Computed values

| Crystal | Space group | Case | Functional | Remark | Result |
|---|---|---|---|---|---|
| LaRuIrB$_2$(100) surface | No. 119 | film thickness 7.8 Å | r²SCAN | - | average nearest-neighbor distance 2.225 Å; slab thickness between the outermost nuclei 6.169 Å; shortest interatomic contact 2.034 Å |
| SrMgZn$_2$(11$\bar{2}$0) surface | No. 166 | film thickness 9.2 Å | GGA-PBEsol | - | average nearest-neighbor distance 2.788 Å; slab thickness between the outermost nuclei 7.406 Å; shortest interatomic contact 2.583 Å |
| TaSnPt2Se8 | Pm | sheet, 2 layers | r2SCAN+D3(BJ) | - | average nearest-neighbor distance 2.540 Å; out-of-plane distance between the outermost atoms 9.135 Å; mean interlayer distance 5.897 Å |
| ZrTaSi(100) surface | No. 129 | film thickness 7.6 Å | r²SCAN | - | average nearest-neighbor distance 2.699 Å; slab thickness between the outermost nuclei 5.779 Å; shortest interatomic contact 2.670 Å |
| Mg$_2$Y$_3$Ag(110) surface | No. 123 | film thickness 7.8 Å | r²SCAN | - | average nearest-neighbor distance 3.144 Å; slab thickness between the outermost nuclei 5.302 Å; shortest interatomic contact 3.007 Å |
| IrRh$_4$(10$\bar{1}$1) surface | No. 166 | film thickness 6.9 Å | r²SCAN | - | average nearest-neighbor distance 2.595 Å; slab thickness between the outermost nuclei 6.158 Å; shortest interatomic contact 2.576 Å |
| WCr(001) surface | No. 129 | film thickness 6.0 Å | r²SCAN | - | average nearest-neighbor distance 2.466 Å; slab thickness between the outermost nuclei 4.036 Å; shortest interatomic contact 2.466 Å |
| Rh$_3$Ga(100) surface | No. 139 | film thickness 3.8 Å | r²SCAN | - | average nearest-neighbor distance 2.566 Å; slab thickness between the outermost nuclei 2.060 Å; shortest interatomic contact 2.556 Å |
| CsReF6 | R-3 | (11-20) surface, 4.0 Å film | GGA-PBEsol | - | average nearest-neighbor distance 2.034 Å; slab thickness between the outermost nuclei 2.658 Å; shortest interatomic contact 1.875 Å |
| CdHg$_2$Zn$_2$Te$_5$(010) surface | No. 160 | film thickness 6.7 Å | HSE | - | average nearest-neighbor distance 2.690 Å; slab thickness between the outermost nuclei 5.069 Å; shortest interatomic contact 2.599 Å |
| SrAg$_2$GaSi(100) surface | No. 107 | film thickness 4.4 Å | GGA-PBEsol | - | average nearest-neighbor distance 2.599 Å; slab thickness between the outermost nuclei 2.955 Å; shortest interatomic contact 2.443 Å |
| TiRuIrAl | - | (110) film, about 11 Å thick, with Tl for the outermost Al | GGA-PBEsol | - | average nearest-neighbor distance 2.560 Å; out-of-plane distance between the outermost atoms 10.05 Å; nearest-neighbour distance from a substitution site to the rest of the slab 2.746 Å |
| IrPd$_2$Zn$_5$(100) surface | No. 139 | film thickness 5.8 Å | r²SCAN | - | average nearest-neighbor distance 2.575 Å; slab thickness between the outermost nuclei 4.397 Å; shortest interatomic contact 2.531 Å |
| RhPt$_2$Ni$_2$Al$_5$ | - | slab cut parallel to the (110) plane, around 8 Å in thickness, indices relative to the ordered structure's axes, outermost Pt exchanged for Co | GGA-PBEsol | - | average nearest-neighbor distance 2.472 Å; out-of-plane distance between the outermost atoms 6.329 Å; nearest-neighbour distance from a substitution site to the rest of the slab 2.398 Å |
| MoCS(010) surface | No. 36 | film thickness 15.1 Å | GGA-PBEsol | - | average nearest-neighbor distance 1.865 Å; slab thickness between the outermost nuclei 13.99 Å; shortest interatomic contact 1.682 Å |
| Mn2CoSb | F-43m | (110) surface, 8.3 Å film | GGA-PBEsol | doubtful | average nearest-neighbor distance 2.466 Å; slab thickness between the outermost nuclei 8.051 Å; shortest interatomic contact 2.409 Å |
| YHf$_2$Zr$_3$N$_6$(100) surface | No. 12 | film thickness 6.9 Å | r²SCAN | - | average nearest-neighbor distance 2.225 Å; slab thickness between the outermost nuclei 4.824 Å; shortest interatomic contact 2.132 Å |
| Sc$_5$Rh$_4$Sn(110) surface | No. 123 | film thickness 6.7 Å | r²SCAN | - | average nearest-neighbor distance 2.762 Å; slab thickness between the outermost nuclei 4.788 Å; shortest interatomic contact 2.613 Å |
| HfPd2Si2 | I4/mmm | (100) surface, 3.9 Å film | r²SCAN | - | average nearest-neighbor distance 2.442 Å; slab thickness between the outermost nuclei 2.195 Å; shortest interatomic contact 2.384 Å |
| Fe2Co3 | R-3m | (0001) surface, 4.0 Å film | GGA-PBEsol | - | average nearest-neighbor distance 2.279 Å; slab thickness between the outermost nuclei 2.951 Å; shortest interatomic contact 2.249 Å |
| Pt2PdNi6 | P42/mnm | (100) surface, 3.8 Å film | GGA-PBEsol | - | average nearest-neighbor distance 2.392 Å; slab thickness between the outermost nuclei 2.554 Å; shortest interatomic contact 2.237 Å |
| TaRh$_2$Ga(110) surface | No. 123 | film thickness 8.1 Å | r²SCAN | - | average nearest-neighbor distance 2.605 Å; slab thickness between the outermost nuclei 6.607 Å; shortest interatomic contact 2.541 Å |
| HfZr2TiN2 | Amm2 | (010) surface, 3.8 Å film | GGA-PBEsol | - | average nearest-neighbor distance 2.129 Å; slab thickness between the outermost nuclei 2.856 Å; shortest interatomic contact 2.092 Å |
| FeCoNi$_3$(001) surface | No. 63 | film thickness 3.5 Å | r²SCAN | - | average nearest-neighbor distance 2.381 Å; slab thickness between the outermost nuclei 1.869 Å; shortest interatomic contact 2.372 Å |
| MnS2 | P-3m1 | sheet, 3 layers | rVV10 | - | average nearest-neighbor distance 2.354 Å; out-of-plane distance between the outermost atoms 13.76 Å; mean interlayer distance 5.550 Å |
| Hf$_5$Ru$_4$Co(101) surface | No. 123 | film thickness 6.3 Å | r²SCAN | - | average nearest-neighbor distance 2.561 Å; slab thickness between the outermost nuclei 5.519 Å; shortest interatomic contact 2.390 Å |
| Ta$_2$SnO$_6$(110) surface | No. 12 | film thickness 3.5 Å | HSE | - | average nearest-neighbor distance 1.910 Å; slab thickness between the outermost nuclei 2.450 Å; shortest interatomic contact 1.821 Å |
| BaAu$_2$Sn$_2$(100) surface | No. 129 | film thickness 9.5 Å | r²SCAN | - | average nearest-neighbor distance 2.897 Å; slab thickness between the outermost nuclei 7.892 Å; shortest interatomic contact 2.728 Å |
| TiNi$_4$(110) surface | No. 87 | film thickness 7.9 Å | r²SCAN | - | average nearest-neighbor distance 2.422 Å; slab thickness between the outermost nuclei 6.848 Å; shortest interatomic contact 2.385 Å |
| Pt$_2$Cu(001) surface | No. 63 | film thickness 5.8 Å | r²SCAN | - | average nearest-neighbor distance 2.648 Å; slab thickness between the outermost nuclei 3.767 Å; shortest interatomic contact 2.635 Å |
| ZrTiC2 | R-3m | (11-20) surface, 9.5 Å film | r²SCAN | - | average nearest-neighbor distance 2.112 Å; slab thickness between the outermost nuclei 7.966 Å; shortest interatomic contact 2.035 Å |
| Rb$_2$Se$_5$(010) surface | No. 12 | film thickness 8.5 Å | HSE | - | average nearest-neighbor distance 2.668 Å; slab thickness between the outermost nuclei 7.824 Å; shortest interatomic contact 2.327 Å |